Simulation summary

- K4Sr3CdBi4 (space group I-42m, #121): HSE06 (remark: doubtful: it includes the strain energy of another functional's geometry) alloy formation enthalpy from the P4/nmm parent compounds KSrBi and KCdBi -7.289 meV per atom